Calculated properties

Ag(100) homoepitaxy at 285 K and a deposition rate of 0.1 ML/s was studied in VASP (PBE), where its adatom diffusion barrier on a flat terrace equals 0.447 eV, its downward interlayer diffusion barrier equals 0.585 eV, its log₁₀ of the island number density in cm⁻² equals 12.38, its exposed seed area fraction after 1 ML of deposition equals 32.3 % and its atoms exchanged into the seed equals 0.0 %.
Within PBE, Au on Pd(100) at +2% strain, at 400 K and 2 ML/s is found to have an adatom diffusion barrier on a flat terrace of 0.633 eV and a downward interlayer diffusion barrier of 0.529 eV.
Within VASP (PBE), Rh(100) homoepitaxy at 670 K and a deposition rate of 0.1 ML/s is found to have an adatom diffusion barrier on a flat terrace of 0.800 eV, a downward interlayer diffusion barrier of 1.03 eV, a log₁₀ of the island number density in cm⁻² of 11.73, an exposed seed area fraction after 1 ML of deposition of 15.9 % and an atoms exchanged into the seed of 0.0 %.
Pd(100) homoepitaxy at 440 K and a deposition rate of 0.5 ML/s was studied in VASP (PBE), where its adatom diffusion barrier on a flat terrace equals 0.737 eV, its downward interlayer diffusion barrier equals 0.901 eV, its log₁₀ of the island number density in cm⁻² equals 12.69, its exposed seed area fraction after 1 ML of deposition equals 30.3 % and its atoms exchanged into the seed equals 0.0 %.
Within VASP (PBE), the Rh(100) surface kept at 450 K and dosed with palladium at 0.125 ML/s is found to have an adatom diffusion barrier on a flat terrace of 0.694 eV, a log₁₀ of the island number density in cm⁻² of 12.23, an exposed seed area fraction after 1 ML of deposition of 9.11 % and an atoms exchanged into the seed of 0.0 %.